Simulation summary

compound & space group & system & method & result \\
\hline
Mo$_2$S$_3$Te & No. 10 & point defect V$_{\mathrm{S}}^{0}$ (site 3 of 3), 24-atom host supercell & r2SCAN+D3(BJ) & calculated energy of the lowest unoccupied state relative to the highest occupied state 0.000 eV \\
Ba$_4$CaTa$_3$O$_{12}$ & No. 229 & point defect C$_{\mathrm{O}}$ (next to 1 Ta), x_C = 8.33% & hybrid DFT (HSE06) & density of states within about 0.4 eV of the Fermi energy 0.131 states/eV per atom \\